DFT results

GGA-PBE run on cubic BiAlO3 (remark: doubtful: it includes the strain energy of another functional's geometry) finished: formation enthalpy = -2.0 eV atom⁻¹
PET-OMat-S (machine-learned potential) run on ScBiTi2O6 in R3 finished: frequency of the lowest Γ-point optical mode (negative values denote imaginary frequencies) = 70.57 1/cm
GGA-PBEsol run on silver antimony diselenide in P3m1, at 6 gigapascals finished: atomic volume = 26 Å³ per atom
HSE06 run on Ga7P5As2 in R3m, ε_biax = +3% in the (10-10) plane finished: computed energy gap = 1.3 eV